First-principles data

When triclinic LaY2Sc3O9 (P1, triclinic) is calculated with mBEEF, the theoretical largest energy gap near the Fermi level is 3.936 eV and the theoretical gap between the highest occupied and lowest unoccupied levels is 3.936 eV.